Computed values

rVV10 gives Hf3Sn2SSe9 (space group P3m1) a bulk modulus B of 35 GPa.